{"compound": "Cl-for-Si substitution at the (112)[1-10] symmetric tilt grain boundary in MoSi2 with the C11b structure", "system": "one segregated atom for every 0.82 nm² of boundary", "method": "DFT-PBEsol", "remark": "not checked against measurements", "segregation energy at the most stable site, relative to a substitutional site in bulk MoSi2 (negative = favorable segregation) [eV]": -1.06}